Formula & Case & Theory & Remark & H − H(separated reactants) at 298 K [kJ mol⁻¹] \\
\hline
exit-channel complex of the gas-phase Si(OCH3)4 + AlH3 → SiH(OCH3)3 + AlH2(CH3O) ligand exchange & singlet spin state & PBE0-D3(BJ)//ωB97X-D3(BJ) & not checked against measurements & -124.7 \\